monoclinic Rb<sub>2</sub>BeSiTe<sub>2</sub>Se<sub>2</sub> [#15] was studied in r2SCAN+rVV10, where its elongation of the Wulff shape equals 1, its flatness of the equilibrium crystal shape equals 1.44, its dominant facet family's share of the equilibrium crystal shape (ECS) area equals 29 %, its average surface energy of the equilibrium crystal shape equals 0.30 J m-2, its 5 nm particle formation energy equals -0.836 eV per atom and its sphericity Ψ of the equilibrium particle shape equals 0.90.
Within r²SCAN, RuIr4 [I4/m] is found to have an elongation of the Wulff shape of 1, a flatness of the equilibrium crystal shape of 1, an average surface energy of the equilibrium crystal shape of 2.75 J m-2, a 5 nm particle formation energy of 0.286 eV per atom and a sphericity Ψ of the equilibrium particle shape of 0.91.
Within r2SCAN+D4, trigonal BiSb<sub>4</sub>Te<sub>2</sub> [#164] is found to have an elongation of the Wulff shape of 1, a flatness of the equilibrium crystal shape of 3.51, a dominant facet family's share of the equilibrium crystal shape (ECS) area of 65 %, an average surface energy of the equilibrium crystal shape of 0.25 J m-2, a 5 nm particle formation energy of -0.018 eV per atom and a sphericity Ψ of the equilibrium particle shape of 0.68.
Within r²SCAN, tetragonal ordered BeGe<sub>0.5</sub>Si<sub>0.5</sub>P<sub>2</sub> [#82] is found to have an elongation of the Wulff shape of 1.08, a flatness of the equilibrium crystal shape of 1, a dominant facet family's share of the equilibrium crystal shape (ECS) area of 39 %, an average surface energy of the equilibrium crystal shape of 1.23 J m-2, a 5 nm particle formation energy of -0.229 eV per atom and a sphericity Ψ of the equilibrium particle shape of 0.96.